Ba$_2$GdInSe$_5$ [#36]
functional: r²SCAN+rVV10
average on-site force constant of Ba: 68 N/m
average on-site force constant of Gd: 118 N/m
average on-site force constant of In: 136 N/m
average on-site force constant of Se: 88 N/m

Ca$_3$Ga$_4$O$_9$ [#35]
functional: DFT (r2SCAN)
remark: signs depend on the cell's orientation
electronic contribution to the electro-optic coefficient r33: -0.22 pm/V
electronic contribution to the electro-optic coefficient r51: 0.04 pm/V
electronic contribution to the electro-optic coefficient r13: 0.04 pm/V
electronic contribution to the electro-optic coefficient r23: 0.22 pm/V
electronic contribution to the electro-optic coefficient r42: 0.22 pm/V

O$_3$W [#57], n-type conduction
functional: r²SCAN + spin-orbit coupling
S at carrier concentration 1e+18 cm⁻³ and T = 300 K: -451 μV K⁻¹
S at carrier concentration 1e+19 cm⁻³ and T = 300 K: -264 μV K⁻¹
S at carrier concentration 1e+20 cm⁻³ and T = 300 K: -128 μV K⁻¹
S at carrier concentration 1e+21 cm⁻³ and T = 300 K: -34 μV K⁻¹

GeMgP$_2$ [#115]
functional: r²SCAN + spin-orbit coupling
remark: The undoped crystal's own electrons and holes change the coefficient by 10 μV/K or more up to 10¹⁸ per cm³ at 600 K and up to 10¹⁹ at 900 K, and the second set's often at heavier doping and lower temperature too. Those values, of which some even have their sign reversed, hang on the gap, and on giving electrons and holes the same relaxation time. r2SCAN usually makes a gap too narrow. HSE06 gives these bands a gap of 1.01 eV
thermoelectric power of the undoped crystal at 300 K with density-of-states scattering: -939 μV K⁻¹
thermoelectric power of the undoped crystal at 600 K with density-of-states scattering: -474 μV K⁻¹
thermoelectric power of the undoped crystal at 900 K with density-of-states scattering: -318 μV K⁻¹